We ran harmonic transition-state theory on RPBE//rev-vdW-DF2 on the surface reaction SiH2F_ads → SiHF_ads + H_ads on NiSi(010) terminated by both Ni and Si atoms (axis convention b < a < c) (remark: a bond is so stretched that an adsorbate may be little more than its pieces; the saddle has no imaginary mode on a rigid slab; the barrier may be too low, as DFT didn't follow the whole path) and found that its log10 of the rate constant of the forward reaction in s⁻¹ at 200 °C is 10.8, its log10 of the rate constant of the forward reaction in s⁻¹ at 300 °C is 11.2 and its log10 of the rate constant of the forward reaction in s⁻¹ at 400 °C is 11.4.

When the reaction Co(tmeda)Cl2(g) + 4/7 N2O(g) → Co(s) + 6/7 tmeda(g) + 2/7 HCN(g) + 4/7 CO(g) + 4/7 N2(g) + 2 HCl(g) (tmeda: tetramethylethylenediamine) is calculated with ωB97M(2) with measured sublimation enthalpies (remark: the same calculation in ωB97M-V missed its lab check), the 298 K reaction enthalpy is 0.86 eV.

When Mg on Al's site next to a vacancy of Al in wurtzite AlN (space group P63mc) (charge 0, spin 1, about Cs symmetry, nucleus: Al with 4 N at 1.87 to 1.88 Å, 3.81 Å from the atom with the most spin, mean of 2 alike) is calculated with r2SCAN on HSE06 geometries (remark: the ground state is unsure; may be spin-contaminated; the isotropic part lacks core polarization), the ²⁷Al Fermi contact coupling A_iso is -14.6 MHz and the ²⁷Al anisotropic hyperfine constant b (A∥ = a + 2b) is 0.54 MHz.

When one additional La atom in an amorphous SiOₓ network with x = 1.75 (average of the lowest-energy sites of the cells) is calculated with r2SCAN+rVV10 on r2SCAN geometries (remark: not checked against measurements; the glass is a bond-switching model), the transition level ε(3+/+) measured from the VBM is 1.01 eV and the transition level ε(+/0) measured from the VBM is 3.60 eV.